[DFT-PBEsol] hexagonal Co₃Ni (space group P6₃/mmc), Pt substitutional on Ni (Pt_Ni), 1 in 6: ΔE_sub = -0.04 eV
[DFT-PBEsol] monoclinic YHOS (space group P2₁/m), (010) surface, 9.7 Å film: γ_surf = 0.80 J/m²
[DFT-PBEsol] tetragonal Hg₃ZnSe₄ (space group I-42m), Al substitutional on Hg (Al_Hg) (site 2 of 2), 1 in 12: ΔE_sub = -0.93 eV
[HISS] IrAsTe, (010) film, about 12 Å thick: VBM depth below vacuum = 5.59 eV
[SG4] orthorhombic NbNiGe (space group Pnma), (010) surface, 7.5 Å film (remark: doubtful: it includes the strain energy of another functional's geometry): γ_surf = 2.65 J/m²
[DFT (LDA)] cubic Ta₃Al₂C (space group P4₁32), Be substitutional on Al (Be_Al), 12.5% Be: calculated E_gap (HOMO-LUMO) = 0.000 eV
[DFT (LDA)] 4H(b)-tantalum(IV) selenide, Y substitutional on Ta (Y_Ta) (site 2 of 2), 1 in 12 (remark: doubtful: it includes the strain energy of another functional's geometry): ΔE_sub = -0.45 eV
[MS-B86bl] monoclinic germanium(IV) oxide (space group P2₁/c), (001) surface, 4.4 Å film (remark: doubtful: it includes the strain energy of another functional's geometry): γ_surf = 1.14 J/m²
[DFT-PBEsol] trigonal WMo₂CrN₄ (space group P3m1), C substitutional on N (C_N) (site 5 of 8), 4.17% C (remark: doubtful: the average over energy may be far from the value at the Fermi level itself, and can even change the other way): DOS near E_F (about ±0.4 eV) = 0.470 states/eV per atom
[DFT-HSE06] Lu2O2Se (space group P63/mmc), (11-20) surface, 7.4 Å film: calculated band gap E_g = 3.17 eV
[DFT-r2SCAN] monoclinic Sc₅ZrRh₆ (space group C2/m), Pd substitutional on Rh (Pd_Rh) (next to 6 Sc and 2 Zr), 1 in 18: DOS near E_F (about ±0.4 eV) = 0.518 states/eV per atom
[r2SCAN+D3(BJ)] monoclinic Sc₆AlN₇ (space group C2/m), (100) surface, 9.8 Å film: CBM depth below vacuum = 2.58 eV